First-principles data

- trigonal CuAl2 in No. 164, point defect Ga_{Al}, 1-in-18 replacement: PBEsol N(E) within ~0.4 eV of EF 0.263 states/eV per atom
- trigonal ordered MoS1.25Se0.75 in No. 156: PBE0@PBE calculated largest gap near EF 1.669 eV, calculated gap between the highest occupied and lowest unoccupied levels 1.669 eV
- rhombohedral AlAuLi2As2 in No. 160, (11-20)-oriented surface, 4.3 Å thick film: PBEsol electron affinity 2.85 eV
- Mo3Sb7 in Im-3m, Sn substituting for Sb (7-fold site), 7.14% Sn: r²SCAN N(E) within ~0.4 eV of EF 0.864 states/eV per atom